Simulation summary

When SnSi₅C₆ [P3m1] (under uniaxial strain of +1.6% in the [0001] direction) is calculated with GFN1-xTB (tight binding), the CBM effective mass is 0.81 m_e.
When α-tungsten trioxide [P4/nmm] is calculated with GGA-PBEsol (remark: doubtful), the CBM effective mass is 0.24 m_e. When WO3 (P21/c) is measured, the electron mass is 0.9 m_e (298 K, approximate value).